| formula | system | theory | remark | energy of the heaped or upright form less the flat-lying form [eV] |
|---|---|---|---|---|
| a 6-atom Mg cluster on Si(111), with one H on each top Si atom | unreacted with the surface | r2SCAN+rVV10 | this method missed its lab check; a larger cell may hold a lower, longer shape | -0.12 |
| Ni_4 on TiN(111) whose next N layer is fully replaced by NH | without surface reaction | r2SCAN+rVV10 | this method missed its lab check; an idealized termination | 0.59 |
| α-Al2O3(0001)-supported Ir_4 cluster (bare support) | without surface reaction | HSE06+D3(BJ)//r2SCAN+rVV10 | the same calculation in r2SCAN+rVV10 missed its lab check; the program warned about an electronic state; the flat form isn't level | -0.06 |
| a 3-atom Rh cluster on α-cristobalite SiO2(101) with 2.4 OSiMe3 and 2.4 OH per nm² | unreacted with the surface | r2SCAN+rVV10 | this method missed its lab check; may include a change of the surface itself; an atom lies within the surface; rests on an intact structure that is metastable against reacting with the surface; the flat form isn't level | 0.15 |